At the HSE06 + SOC level, p-type conduction in HfPbS3 (Pnma, #62) shows a maximum S²σ/τ at room temperature of 6.0 ×10¹⁰ W/(m K² s), a maximum S²σ/τ at 600 K of 15 ×10¹⁰ W/(m K² s) and a maximum S²σ/τ at 900 K of 22 ×10¹⁰ W/(m K² s).
According to r2SCAN + SOC, p-type conduction in defect chalcopyrite Ga2ZnS4 (I-4, #82) has a maximum S²σ/τ at room temperature of 24 ×10¹⁰ W/(m K² s), a maximum S²σ/τ at 600 K of 60 ×10¹⁰ W/(m K² s) and a maximum S²σ/τ at 900 K of 81 ×10¹⁰ W/(m K² s).